DFT results

Calculations on C4H15B11Br6Si [P-1] with DD-RSH-CAM yield a computed Eg (direct) of 6.709 eV.

Calculations on Al8C2S7O [Cm] (under biaxial strain of +1.5% in the (010) plane) with r2SCAN yield a computed Eg (direct) of 2.494 eV.

Calculations on C6H8O4 [P1] (under biaxial strain of +2.4% in the (010) plane) with HSE06+D3 yield a computed Eg (direct) of 5.106 eV.

With GW (G0W0@r2SCAN), we obtain for Sr2Cu2ZrSe5 [C2/m] (remark: doubtful) a computed Eg (direct) of 0.738 eV.

Calculations on K2SnBr6 [Fm-3m] (using the K2SnCl6 cell parameters) with PBEsol yield a computed Eg (direct) of 0.598 eV.

With PBE0, we obtain for ordered Mo0.25W0.75Te2 [Imm2] (under biaxial strain of -1% in the (010) plane) a computed Eg (direct) of 2.077 eV.

Calculations on C16H10HgN4S4 [C2] (-2.4% equibiaxial strain in (001), other strain components zero) with HSE06+D3 yield a computed Eg (direct) of 3.495 eV.

With HSE06, we obtain for In4Al3P5As2 [R3m] (P = 6 GPa) a computed Eg (direct) of 2.185 eV.

Calculations on a sheet of C3NH5Cl with HSEsol yield a computed Eg (direct) of 5.588 eV.

With HSE06, we obtain for Cu2SiSe3 [Cc] (-1.6% biaxial strain in the (010) plane) a computed Eg (direct) of 1.538 eV and a harmonic average of the effective mass of holes over crystal directions of 0.342 m0.

Calculations on CSe2 [Cmce] with r2SCAN+rVV10 yield a computed Eg (direct) of 2.262 eV.

With HSE06, we obtain for Hg3Zn2Se5 [Cm] (+1% uniaxial strain along [100]) a computed Eg (direct) of 0.604 eV.

Calculations on Ag3AsS4 [Pmn21] (under +4.5% shear between [100] and [010]) with HSE06 yield a computed Eg (direct) of 1.699 eV, a harmonic average of the effective mass of holes over crystal directions of 0.975 m0, an elastic strain energy of 1.926 meV/atom and a shearing stress of 0.597 GPa.

Calculations on ordered AlSb0.5As0.5 [R-3m] with r2SCAN yield a computed Eg (direct) of 0.887 eV.

With HISS, we obtain for hexagonal ZnSe (under uniaxial strain of -1.5% in the [1-100] direction) a computed Eg (direct) of 2.869 eV, a harmonic average of the effective mass of holes over crystal directions of 0.386 m0, an elastic strain energy of 1.367 meV/atom and an applied uniaxial stress (σ > 0 for tension) of -1.280 GPa. When unstrained ZnSe (F-43m) is measured, the hole mass is 0.6 m_e (density-of-states). When unstrained ZnSe (wurtzite, P63mc) is measured, the band gap is 2.8 eV (300 K, direct).

With HSE12s, we obtain for Cd2SSe [R-3m] (+1.5% shear strain between [1-100] and [11-20]) a computed Eg (direct) of 0.867 eV.

With HSE06+D3, we obtain for C16H24Cl2N2O4 [P-1] (+2% biaxial strain in the (001) plane) a computed Eg (direct) of 2.598 eV, an elastic strain energy of 0.064 meV/atom and an avg. in-plane stress (+ = tension) of 0.339 GPa.

Calculations on Pb5HgSe3Te3 [P3m1] with r2SCAN yield a computed Eg (direct) of 0.874 eV.

With HSE06, we obtain for BaWO4 [I41/amd] a computed Eg (direct) of 6.130 eV, a polycrystalline shear modulus in the Voigt-Reuss-Hill approximation of 15.71 GPa, a VRH Young's modulus of 42.98 GPa, a single-crystal elastic constant C11 of 97.91 GPa, a single-crystal elastic constant C12 of 16.73 GPa and a single-crystal elastic constant C13 of 34.65 GPa.

Calculations on CsNa2TaTeSe3 [Cm] with HSE06 yield a computed Eg (direct) of 2.541 eV.

With SOGGA11-X, we obtain for CS2 [Pa-3] (+1.6% equibiaxial strain in (001), other strain components zero) a computed Eg (direct) of 6.213 eV.

With GW (G0W0@PBEsol), we obtain for a sheet of ScGeBiTe4 (+1% in-plane biaxial strain) (remark: doubtful: the step to a band edge, which was taken from another method's bands, may not hold here) a computed Eg (direct) of 1.342 eV.

Calculations on Ba3Sc4O9 [R-3] with rev-vdW-DF2 yield a computed Eg (direct) of 3.703 eV.

With GW (G0W0@r2SCAN), we obtain for 4H-SiC (under +3% shear between [1-100] and [11-20]) a computed Eg (direct) of 4.415 eV. Measurements on unstrained SiC (3C, F-43m) find a smallest direct gap of 6.0 eV (298 K).

With r2SCAN+rVV10, we obtain for scheelite-type BaMoO4 [I41/a] (+3% uniaxial strain along [100]) a computed Eg (direct) of 4.540 eV. When unstrained BaMoO4 (scheelite, I41/a) is measured, the optical gap is 4.5 eV (powder, ball-milled 5 h at 500 rpm, crystallite size 24 nm, UV-Vis absorption).

Calculations on C14H30Cl2N4O8 [P1] (at 1 GPa) with HSE06+D3(BJ) yield a computed Eg (direct) of 6.242 eV.

Calculations on PbTa2O6 [Pmma] with r2SCAN yield a computed Eg (direct) of 3.594 eV.

Calculations on HfSnO4 [P-3m1] with r2SCAN+D3(BJ) (remark: doubtful) yield a computed Eg (direct) of 2.784 eV.

With BLYP, we obtain for Na2Li2MgZnTe4 [Cm] a computed Eg (direct) of 1.248 eV.

With M08-SO, we obtain for Sc2CF2 [P-3m1] a computed Eg (direct) of 4.930 eV.

With r2SCAN, we obtain for BaYLiTe3 [P21/m] (using the BaYLiSe3 cell parameters) a computed Eg (direct) of 0.796 eV.

With HSE06, we obtain for Ga5NPAs3 [Cm] a computed Eg (direct) of 0.698 eV.